DFT results

formula & space group & case & functional & median phonon MFP for thermal transport [nm] & median phonon group velocity (heat-carrying modes) [km/s] & median lifetime of heat-carrying phonons [ps] \\
\hline
SrRu2O6 & P63/mcm & at 600 K & DFT-r2SCAN & 11 & 2.6 & 4.1 \\